DFT results

Q: What does DFT (r2SCAN) give for the (010) surface of TbMg4O(BO3)3 [Cm] (remark: from the mean of two faces 0.9 eV apart; a learned potential puts a cut that couldn't be used 0.34 J/m² lower; the crystal distorts in a learned potential; 4f levels left out)?
A: The semilocal electron affinity is 2.26 eV and the semilocal ionisation energy is 7.10 eV.

Q: What does r2SCAN+rVV10 give for a K₂TiTeO₆(112̄0) slab [R3, No. 146] (remark: a learned potential puts a cut that couldn't be used 0.24 J/m² lower)?
A: The semilocal electron affinity is 3.78 eV and the semilocal ionisation energy is 6.77 eV.

Task: estimate the r2SCAN+rVV10 result for a TiSnO₄(010) slab [Cmmm, No. 65] (remark: the crystal distorts in a learned potential).
Answer: semilocal electron affinity 5.28 eV and semilocal ionisation energy 7.51 eV

Task: estimate the r2SCAN+rVV10 result for a rhabdophane-type samarium phosphate(101̄0) slab [P6₄22, No. 181] (remark: 4f levels left out).
Answer: semilocal electron affinity 1.95 eV and semilocal ionisation energy 7.88 eV

Q: What does DFT (r2SCAN) give for an Y₅Ru₂O₁₂(112̄) slab [C2/m, No. 12]?
A: The semilocal electron affinity is 4.40 eV and the semilocal ionisation energy is 5.66 eV.

Task: estimate the r2SCAN+rVV10 result for a La₂CdO₂Se₂(104) slab [P4₂/nmc, No. 137].
Answer: semilocal electron affinity 2.39 eV and semilocal ionisation energy 4.98 eV

Q: What does r2SCAN+rVV10 give for a stannite-type CuZn₂InSe₄(110) slab?
A: The semilocal electron affinity is 4.57 eV and the semilocal ionisation energy is 5.30 eV.

Task: estimate the r2SCAN+rVV10 result for a Sb₃AsTe₆(0001) slab [R3m, No. 160].
Answer: semilocal electron affinity 4.45 eV and semilocal ionisation energy 4.67 eV